Computed values

ZrCp(NMe2)3 adsorbed on bare In0.5Ga0.5As(110), coverage 0.51 per nm², intact by r²SCAN+rVV10 (remark: the alloy is an ordered stand-in) -> shortest Zr-As bond length between adsorbate and surface 3.16 Å, shortest N-Ga bond length between adsorbate and surface 2.02 Å, largest change in zirconium-nitrogen bond length on adsorption 0.332 Å, largest change in zirconium-carbon bond length on adsorption -0.042 Å, largest change in carbon-nitrogen bond length on adsorption 0.027 Å